Relaxed structures from a DFT study of randomly placed Al atoms on Si sites in NiSi (Pnma); 3.1 per 100 lattice sites, or 6% of the Si sites

They can include metastable forms, forms that only their symmetry keeps from distorting, and reference structures, such as a clean host or a free molecule. Many lattices were held, and may come from another functional. Learned potentials proposed many of the starting structures, and made any amorphous part.

A periodic cell (6 Al, 96 Ni and 90 Si atoms), relaxed in PBEsol with the lattice free:
192
Lattice="-0.0035 6.586 -11.1835 -10.3334 -6.5802 -5.5915 -10.3307 6.5812 5.5856" pbc="T T T"
Ni -10.406 -0.833 -15.045
Si -11.977 0.833 -14.46
Si -13.849 2.481 -13.529
Si -8.689 2.478 -13.537
Ni -5.1 4.095 -12.951
Ni -10.299 0.825 -12.933
Ni -15.467 4.121 -12.915
Ni -10.295 4.123 -12.939
Ni -12.855 0.829 -12.253
Ni -7.701 4.108 -12.257
Ni -7.746 0.829 -12.215
Ni -12.892 4.116 -12.231
Si -6.102 2.445 -11.678
Si -11.276 2.476 -11.654
Si -11.266 -0.822 -11.648
Si -11.275 5.745 -11.63
Si -6.067 5.714 -11.618
Si -16.457 5.763 -11.603
Si -14.544 0.816 -10.752
Si -4.208 4.08 -10.761
Si -9.415 -2.466 -10.715
Si -9.403 0.85 -10.704
Si -14.585 4.107 -10.711
Si -9.425 4.064 -10.746
Ni -7.825 5.626 -10.173
Ni -18.247 5.744 -10.226
Ni -12.961 -0.826 -10.138
Ni -7.804 -0.819 -10.143
Ni -12.966 2.47 -10.137
Ni -7.767 2.498 -10.148
Ni -2.617 5.749 -10.138
Ni -12.951 5.76 -10.133
Ni -15.507 2.416 -9.458
Ni -10.425 2.464 -9.453
Ni -10.384 5.734 -9.451
Ni -5.159 5.677 -9.452
Ni -15.467 5.781 -9.464
Ni -10.379 -4.103 -9.425
Ni -10.393 -0.812 -9.448
Ni -5.204 2.472 -9.449
Al -6.814 7.395 -8.96
Si -6.824 0.833 -8.85
Al -17.146 4.127 -8.91
Al -17.192 7.367 -8.9
Si -11.958 7.391 -8.854
Si -11.998 -2.466 -8.846
Si -11.999 0.826 -8.845
Si -11.989 4.112 -8.845
Si -6.807 4.114 -8.811
Si -1.653 4.1 -8.847
Si -8.689 -0.8 -7.961
Si -8.673 5.731 -7.972
Si -19.032 5.75 -7.952
Si -13.833 9.031 -7.977
Si -8.683 9.037 -7.957
Si -13.85 -0.811 -7.935
Si -13.849 2.48 -7.93
Si -3.517 2.467 -7.936
Si -13.828 5.76 -7.93
Si -3.497 5.756 -7.933
Al -8.683 2.471 -7.848
Ni -10.284 7.382 -7.352
Ni -10.298 10.688 -7.357
Ni -10.302 -2.443 -7.343
Ni -15.446 0.845 -7.33
Ni -10.328 0.768 -7.326
Ni -5.121 0.827 -7.341
Ni -15.419 4.126 -7.312
Ni -5.103 4.117 -7.323
Ni -10.324 4.171 -7.322
Ni -15.42 7.379 -7.321
Ni -5.077 7.415 -7.346
Ni -7.713 -2.421 -6.662
Ni -7.728 7.376 -6.665
Ni -12.858 10.681 -6.68
Ni -12.878 -2.455 -6.648
Ni -7.66 0.715 -6.611
Ni -12.881 0.832 -6.644
Ni -18.069 4.109 -6.624
Ni -12.872 4.112 -6.638
Ni -2.539 4.104 -6.639
Ni -7.657 4.216 -6.595
Ni -12.862 7.413 -6.65
Ni -7.714 10.67 -6.645
Si -11.273 -4.097 -6.051
Si -16.448 2.494 -6.062
Si -11.25 2.469 -6.082
Si -6.128 2.47 -6.077
Si -16.458 5.762 -6.081
Si -6.068 5.809 -6.059
Si -11.259 9.042 -6.068
Si -6.115 9.021 -6.062
Si -11.268 12.341 -6.071
Si -11.283 -0.82 -6.025
Si -6.058 -0.844 -6.02
Si -11.283 5.769 -6.033
Si -9.426 -2.429 -5.152
Si -9.426 7.378 -5.161
Si -9.409 -5.727 -5.115
Si -14.562 -2.442 -5.149
Si -14.572 0.838 -5.129
Si -9.377 0.831 -5.138
Si -4.247 0.824 -5.143
Si -14.566 4.118 -5.125
Si -9.38 4.114 -5.133
Si -4.239 4.107 -5.127
Si -14.569 7.401 -5.148
Si -9.415 10.651 -5.144
Ni -7.844 -4.025 -4.577
Ni -7.779 2.476 -4.561
Ni -12.952 9.033 -4.552
Ni -7.832 8.961 -4.579
Ni -12.962 -4.1 -4.542
Ni -12.971 -0.802 -4.53
Ni -7.788 -0.848 -4.524
Ni -18.132 2.462 -4.538
Ni -12.955 2.465 -4.548
Ni -2.636 2.459 -4.53
Ni -12.974 5.765 -4.536
Ni -7.779 5.806 -4.54
Ni -10.394 -4.079 -3.851
Ni -10.398 2.47 -3.88
Ni -15.55 5.771 -3.856
Ni -10.388 5.758 -3.852
Ni -5.205 5.776 -3.853
Ni -10.39 9.025 -3.854
Ni -15.546 -0.815 -3.835
Ni -10.381 -0.803 -3.842
Ni -5.243 -0.731 -3.801
Ni -15.545 2.472 -3.848
Ni -5.221 2.461 -3.848
Si -6.781 -2.49 -3.264
Si -17.158 4.123 -3.272
Si -11.982 4.111 -3.272
Si -6.821 4.137 -3.261
Si -11.999 -2.45 -3.249
Si -17.156 0.836 -3.234
Si -11.983 0.838 -3.245
Si -6.846 0.839 -3.223
Si -1.646 0.852 -3.208
Si -11.993 7.396 -3.245
Si -6.809 7.429 -3.236
Si -8.68 5.775 -2.372
Si -13.852 -0.818 -2.325
Si -8.67 -0.827 -2.345
Si -3.517 -0.813 -2.336
Si -19.012 2.492 -2.332
Si -13.858 2.481 -2.326
Si -3.533 2.468 -2.325
Si -13.861 5.744 -2.327
Si -8.678 9.038 -2.349
Al -8.68 2.478 -2.246
Ni -15.471 4.107 -1.771
Ni -15.463 0.818 -1.738
Ni -10.308 0.755 -1.731
Ni -5.127 0.832 -1.707
Ni -5.123 4.13 -1.75
Ni -10.313 4.191 -1.747
Ni -10.29 7.408 -1.744
Ni -10.293 10.683 -1.747
Ni -12.873 0.829 -1.058
Ni -12.827 4.117 -1.086
Ni -12.878 7.414 -1.054
Ni -7.652 0.725 -0.996
Ni -2.556 0.831 -1.025
Ni -18.042 0.852 -1.043
Ni -7.67 4.251 -1.033
Ni -7.707 7.387 -1.042
Si -11.225 2.466 -0.512
Si -6.134 2.493 -0.462
Si -16.434 2.481 -0.438
Si -11.278 5.787 -0.44
Si -6.067 5.794 -0.433
Si -11.267 9.047 -0.45
Si -9.417 4.164 0.424
Si -14.56 0.846 0.452
Si -9.362 0.8 0.463
Si -4.254 0.825 0.506
Al -14.535 4.118 0.52
Si -9.404 7.409 0.463
Ni -12.888 2.413 1.033
Ni -7.843 2.57 0.991
Ni -12.929 5.841 1.075
Ni -7.789 5.774 1.08
Ni -10.364 2.474 1.711
Ni -5.183 2.54 1.728
Ni -15.548 2.414 1.763
Ni -10.372 5.78 1.761
Si -11.988 4.116 2.285
Si -6.824 4.106 2.352
Si -8.678 5.76 3.278
Ni -10.279 7.42 3.859

A periodic cell (6 Al, 96 Ni and 90 Si atoms), relaxed in PBEsol with the lattice free:
192
Lattice="-0.0016 -0.0011 -11.0844 -10.2495 -10.0206 -0.0024 -10.247 10.0179 -0.0006" pbc="T T T"
Si -14.43 -5.832 -10.592
Si -9.341 -5.848 -10.613
Si -14.447 -2.503 -10.592
Si -9.335 -2.505 -10.616
Si -4.211 -2.503 -10.605
Si -19.59 0.84 -10.619
Si -14.444 0.817 -10.604
Si -9.322 0.831 -10.614
Si -4.219 0.829 -10.612
Si -14.457 4.169 -10.611
Si -9.34 4.174 -10.609
Si -9.326 7.502 -10.633
Ni -12.838 -4.171 -10.068
Ni -18.034 -0.834 -10.053
Ni -12.839 -0.828 -10.068
Ni -2.605 -0.833 -10.054
Ni -7.741 -7.487 -10.012
Ni -7.741 -4.186 -10.048
Ni -7.735 -0.841 -10.047
Ni -12.854 2.503 -10.046
Ni -7.735 2.515 -10.048
Ni -2.619 2.486 -10.047
Ni -12.87 5.839 -10.036
Ni -7.746 5.814 -10.028
Ni -15.451 -4.185 -9.36
Ni -10.303 -4.167 -9.366
Ni -5.173 -4.176 -9.358
Ni -15.451 -0.836 -9.378
Ni -10.294 -0.832 -9.359
Ni -5.18 -0.835 -9.356
Ni -10.294 2.49 -9.357
Ni -5.178 2.504 -9.365
Ni -10.303 9.171 -9.369
Ni -10.304 -7.518 -9.348
Ni -15.42 2.505 -9.347
Ni -10.304 5.85 -9.348
Si -11.904 -5.85 -8.793
Si -6.766 -5.836 -8.777
Si -17.028 -2.495 -8.829
Si -11.897 -2.498 -8.773
Si -6.774 -2.516 -8.793
Si -17.017 0.82 -8.813
Si -11.897 0.831 -8.77
Si -6.775 0.836 -8.795
Si -1.636 0.825 -8.787
Si -11.885 4.167 -8.794
Si -6.77 4.169 -8.778
Si -11.9 7.517 -8.791
Si -18.857 -0.841 -7.851
Si -13.729 2.485 -7.851
Si -3.485 2.506 -7.857
Si -8.611 -7.504 -7.817
Al -13.724 -4.169 -7.764
Si -8.634 -4.19 -7.833
Al -13.74 -0.84 -7.777
Si -8.603 -0.834 -7.845
Si -3.486 -0.825 -7.85
Si -8.603 2.507 -7.843
Si -13.732 5.84 -7.839
Si -8.609 5.84 -7.846
Ni -10.195 -9.213 -7.277
Ni -10.217 -5.868 -7.296
Ni -15.407 -2.507 -7.273
Ni -10.183 -2.485 -7.278
Ni -5.081 -2.5 -7.28
Ni -10.187 0.847 -7.27
Ni -5.087 0.84 -7.276
Ni -15.368 0.889 -7.253
Ni -5.106 4.109 -7.266
Ni -15.309 4.167 -7.283
Ni -10.199 4.176 -7.277
Ni -10.211 7.521 -7.278
Ni -12.719 -5.949 -6.557
Ni -7.613 -5.823 -6.606
Ni -17.912 -2.522 -6.614
Ni -7.637 -2.513 -6.595
Ni -17.888 0.829 -6.586
Ni -7.643 0.831 -6.584
Ni -2.521 0.844 -6.589
Ni -12.752 4.16 -6.597
Ni -7.647 4.171 -6.581
Ni -12.771 7.52 -6.592
Ni -12.652 -2.498 -6.509
Ni -12.739 0.918 -6.538
Si -11.134 -7.565 -5.997
Si -11.167 -4.195 -6.037
Si -6.038 -4.179 -6.027
Si -16.29 -0.834 -6.025
Si -11.17 -0.797 -6.018
Si -6.05 -0.836 -6.021
Si -0.932 -0.83 -6.007
Si -16.301 2.53 -5.989
Si -11.136 2.521 -6
Si -6.062 2.489 -5.998
Si -11.175 5.847 -6.031
Si -6.032 5.827 -6.047
Si -14.441 -5.861 -5.095
Si -14.423 -2.517 -5.139
Si -9.326 -2.515 -5.09
Si -4.217 -2.508 -5.078
Si -9.325 0.827 -5.057
Si -4.215 0.833 -5.071
Si -14.43 4.192 -5.095
Si -9.32 4.19 -5.068
Si -9.344 7.516 -5.077
Al -9.363 -5.817 -5.003
Si -19.523 0.795 -5.037
Si -14.474 0.844 -5.045
Ni -7.752 -7.488 -4.541
Ni -12.855 -4.19 -4.516
Ni -7.697 -4.127 -4.491
Ni -17.982 -0.937 -4.544
Ni -12.858 -0.802 -4.498
Ni -7.73 -0.846 -4.498
Ni -2.632 -0.844 -4.503
Ni -12.833 2.519 -4.495
Ni -7.738 2.505 -4.49
Ni -2.615 2.469 -4.492
Ni -12.859 5.856 -4.51
Ni -7.72 5.864 -4.523
Ni -10.353 -7.618 -3.798
Ni -15.403 -4.179 -3.848
Ni -5.164 -4.184 -3.818
Ni -10.344 -4.069 -3.782
Ni -15.382 -0.909 -3.82
Ni -10.29 -0.855 -3.813
Ni -5.175 -0.839 -3.812
Ni -10.282 2.518 -3.809
Ni -5.176 2.508 -3.81
Ni -15.373 2.577 -3.831
Ni -10.313 5.848 -3.83
Ni -10.322 9.178 -3.82
Si -11.861 -5.86 -3.285
Si -6.784 -5.857 -3.272
Al -16.987 0.825 -3.279
Si -6.757 4.194 -3.259
Si -17 -2.513 -3.201
Si -11.933 -2.471 -3.238
Si -6.756 -2.501 -3.226
Si -11.874 0.837 -3.245
Si -6.768 0.832 -3.244
Si -1.676 0.793 -3.22
Si -11.889 4.188 -3.244
Si -11.902 7.52 -3.243
Si -8.627 -7.524 -2.366
Si -13.692 -4.211 -2.329
Si -8.617 -4.179 -2.317
Si -13.763 -0.824 -2.262
Si -8.601 -0.839 -2.291
Si -3.501 -0.84 -2.283
Si -13.685 2.542 -2.32
Si -8.599 2.522 -2.289
Si -3.482 2.505 -2.304
Si -13.733 5.834 -2.301
Si -8.622 5.841 -2.348
Al -18.84 -0.845 -2.176
Ni -10.201 -5.857 -1.752
Ni -15.266 -2.618 -1.752
Ni -10.248 -9.149 -1.709
Ni -10.206 -2.491 -1.724
Ni -5.078 -2.519 -1.72
Ni -10.19 0.841 -1.733
Ni -5.086 0.843 -1.727
Ni -15.228 0.953 -1.734
Ni -15.334 4.161 -1.732
Ni -10.201 4.184 -1.73
Ni -5.07 4.185 -1.733
Ni -10.244 7.451 -1.724
Ni -12.756 -5.863 -1.053
Ni -7.656 -5.872 -1.056
Ni -12.759 -2.513 -1.047
Ni -7.639 -2.518 -1.039
Ni -7.637 0.842 -1.043
Ni -2.533 0.835 -1.034
Ni -12.74 0.856 -1.045
Ni -17.904 0.998 -0.993
Ni -12.757 4.185 -1.033
Ni -7.643 4.209 -1.05
Ni -7.626 7.344 -1.013
Ni -12.78 7.502 -1.04
Al -16.325 -0.819 -0.61
Si -11.175 -7.507 -0.458
Si -11.165 -4.18 -0.493
Si -6.056 -4.198 -0.477
Si -11.167 -0.827 -0.482
Si -6.049 -0.838 -0.478
Si -0.916 -0.846 -0.507
Si -11.161 2.509 -0.472
Si -6.047 2.526 -0.479
Si -16.276 2.51 -0.443
Si -11.178 5.832 -0.448
Si -6.009 5.822 -0.433

A periodic cell (6 Al, 96 Ni and 90 Si atoms), relaxed in PBEsol with the lattice free:
192
Lattice="5.1588 0.0004 -11.1342 10.323 6.5978 5.5692 5.1627 -13.1996 0.0024" pbc="T T T"
Si 6.079 -2.461 -10.674
Ni 7.691 -7.415 -10.08
Ni 7.669 -4.113 -10.085
Ni 7.712 -0.825 -10.101
Ni 10.24 -10.822 -9.366
Ni 10.23 -7.319 -9.361
Ni 10.274 -4.129 -9.386
Ni 5.117 -0.81 -9.385
Si 13.802 -9.067 -8.86
Si 8.709 -9.076 -8.843
Si 8.634 -5.744 -8.788
Si 8.664 -2.474 -8.811
Si 8.677 0.8 -8.798
Si 11.96 -10.737 -7.897
Si 6.822 -7.451 -7.871
Si 11.977 -7.4 -7.923
Si 6.789 -4.124 -7.894
Si 11.979 -4.118 -7.883
Si 6.82 -0.832 -7.893
Si 11.973 -0.826 -7.92
Ni 10.388 -9.054 -7.328
Ni 15.475 -9.011 -7.317
Ni 10.363 -5.753 -7.291
Ni 15.543 -5.783 -7.295
Ni 5.203 -2.476 -7.304
Ni 10.364 -2.477 -7.312
Ni 5.211 0.803 -7.288
Ni 10.339 0.751 -7.298
Ni 7.835 -9.093 -6.639
Ni 12.933 -9.068 -6.641
Ni 7.783 -5.764 -6.616
Ni 12.945 -5.766 -6.605
Ni 7.773 -2.491 -6.612
Ni 12.95 -2.455 -6.617
Ni 12.991 0.711 -6.576
Ni 7.782 0.817 -6.614
Ni 12.991 4.224 -6.582
Si 4.191 -0.834 -6.052
Si 9.412 2.478 -6.086
Si 14.525 2.474 -6.061
Si 9.444 -10.699 -6.02
Si 9.393 -7.42 -6.04
Si 14.536 -7.411 -6.017
Si 9.398 -4.118 -6.017
Si 14.56 -4.129 -6.026
Si 9.381 -0.853 -6.012
Si 14.591 -0.861 -5.999
Si 14.584 5.795 -6
Si 11.272 -9.058 -5.099
Si 6.089 -5.782 -5.125
Si 11.254 -5.777 -5.092
Si 16.418 -5.801 -5.081
Si 6.087 -2.467 -5.091
Si 11.247 -2.471 -5.116
Si 16.429 -2.483 -5.103
Si 6.093 0.798 -5.096
Si 11.253 0.807 -5.13
Si 16.394 0.827 -5.097
Si 11.253 4.151 -5.131
Al 6.101 -9.062 -5.02
Ni 7.714 2.466 -4.565
Ni 12.85 2.472 -4.555
Ni 7.741 -10.759 -4.503
Ni 7.73 -7.357 -4.514
Ni 12.857 -7.42 -4.533
Ni 18.033 -7.42 -4.517
Ni 7.697 -4.134 -4.528
Ni 12.859 -4.108 -4.533
Ni 18.021 -4.136 -4.527
Ni 2.517 -0.822 -4.546
Ni 7.704 -0.836 -4.531
Ni 12.861 -0.849 -4.506
Ni 10.257 -7.423 -3.85
Ni 5.072 -0.833 -3.851
Ni 10.279 2.473 -3.867
Ni 10.284 -10.723 -3.847
Ni 15.394 -7.434 -3.839
Ni 5.073 -7.314 -3.791
Ni 5.114 -4.142 -3.832
Ni 10.277 -4.109 -3.829
Ni 15.438 -4.127 -3.836
Ni 10.276 -0.832 -3.822
Ni 15.449 -0.837 -3.818
Ni 15.42 2.484 -3.84
Si 8.655 -9.061 -3.278
Si 13.824 -9.091 -3.251
Si 3.498 -2.474 -3.253
Si 13.828 0.822 -3.258
Si 8.684 -5.757 -3.224
Si 13.817 -5.767 -3.239
Si 18.963 -5.791 -3.204
Si 8.661 -2.479 -3.227
Si 13.827 -2.48 -3.233
Si 3.51 0.812 -3.24
Si 8.669 0.827 -3.248
Si 13.82 4.123 -3.239
Si 6.82 2.467 -2.377
Si 11.971 2.474 -2.363
Si 6.811 -10.713 -2.331
Si 6.79 -7.412 -2.32
Si 6.821 -4.117 -2.34
Si 11.979 -4.127 -2.34
Si 17.128 -4.108 -2.327
Si 1.641 -0.819 -2.344
Si 11.978 -0.83 -2.319
Al 11.977 -7.443 -2.227
Al 17.124 -7.426 -2.227
Al 6.8 -0.821 -2.24
Ni 5.196 -9.072 -1.764
Ni 15.524 0.809 -1.751
Ni 10.331 -9.158 -1.741
Ni 5.196 -5.73 -1.726
Ni 10.353 -5.718 -1.728
Ni 15.494 -5.702 -1.733
Ni 5.163 -2.548 -1.734
Ni 10.373 -2.485 -1.729
Ni 15.514 -2.469 -1.748
Ni 10.378 0.823 -1.746
Ni 5.173 0.902 -1.729
Ni 10.343 4.051 -1.74
Ni 7.804 -9.058 -1.079
Ni 2.618 0.815 -1.056
Ni 12.946 0.84 -1.054
Ni 12.986 -9.209 -1.021
Ni 7.789 -5.758 -1.047
Ni 12.987 -5.673 -1.012
Ni 18.151 -5.669 -1.009
Ni 7.827 -2.564 -1.006
Ni 2.612 -2.457 -1.05
Ni 12.94 -2.484 -1.036
Ni 7.822 0.932 -1.02
Ni 12.984 4.013 -1.016
Si 4.24 -7.411 -0.454
Si 9.422 -7.434 -0.51
Si 14.541 -7.432 -0.54
Si 4.259 -0.822 -0.501
Si 9.366 -0.821 -0.487
Si 9.354 -10.721 -0.427
Si 4.203 -4.13 -0.426
Si 9.417 -4.133 -0.413
Si 14.571 -4.083 -0.408
Si 14.547 -0.823 -0.449
Si 9.447 2.449 -0.404
Si 14.583 2.446 -0.441
Si 6.089 -12.377 0.444
Si 6.086 -5.773 0.447
Si 11.269 -5.777 0.444
Si 16.416 -5.752 0.427
Si 6.094 -2.494 0.438
Si 11.25 4.122 0.437
Al 6.09 -9.062 0.539
Si 11.266 -9.114 0.451
Si 11.248 -2.47 0.469
Si 11.252 0.819 0.461
Si 6.099 0.853 0.459
Ni 12.869 -7.445 0.998
Ni 7.749 -7.349 1.034
Ni 7.693 -0.829 1.019
Ni 7.7 -10.791 1.066
Ni 7.702 -4.149 1.068
Ni 12.851 -4.113 1.074
Ni 12.849 -0.814 1.052
Ni 7.723 2.468 1.069
Ni 12.854 2.464 1.062
Ni 10.29 -7.431 1.707
Ni 15.442 -7.412 1.705
Ni 5.124 -0.837 1.712
Ni 10.273 -0.825 1.736
Ni 5.08 2.475 1.732
Ni 15.4 -4.216 1.784
Ni 10.298 -4.131 1.758
Ni 10.286 2.473 1.761
Si 13.804 -5.812 2.326
Si 8.676 -2.479 2.318
Si 13.858 -2.464 2.307
Si 8.669 0.811 2.341
Si 8.676 4.135 2.33
Si 8.695 -5.766 2.352
Si 13.793 0.846 2.362
Si 11.972 -7.447 3.212
Si 11.971 -0.836 3.245
Si 11.998 -4.13 3.261
Al 6.813 2.473 3.338
Si 11.974 2.475 3.262
Ni 15.527 -5.789 3.828
Ni 10.378 -2.492 3.828
Ni 10.372 0.809 3.839
Ni 10.376 4.137 3.83
Ni 12.944 -5.805 4.521
Ni 12.963 -2.468 4.524
Ni 12.932 0.813 4.543
Si 14.558 -4.135 5.105
